F7KSc2 [Cmmm], F_i center
functional: r²SCAN with HSE06 band edges
number of unpaired electrons in the +1 charge state: 0.00
number of unpaired electrons in the 0 charge state: 1
number of unpaired electrons in the -1 charge state: 0.00

Ba2O9P2Te [P-1], N_O center, Wyckoff position 2i (0.47, 0.7, 0.81), at the chemical potential limit that most favours the defect
functional: r²SCAN with HSE06 band edges
formation energy in the +1 charge state with the Fermi level at the valence band maximum: 3.01 eV
formation energy in the 0 charge state with the Fermi level at the valence band maximum: 3.99 eV
formation energy in the -1 charge state with the Fermi level at the valence band maximum: 5.60 eV